Computed values

1. monoclinic Ba2GeNAs(010) surface (P2_1/m), 6.3 Å film: DFT-HSE06 calculated band gap 0.64 eV
2. tetragonal Sc5Ru4Pt (P4/mmm): HSEsol density of states within about 0.2 eV of the Fermi energy 0.379 states/eV per atom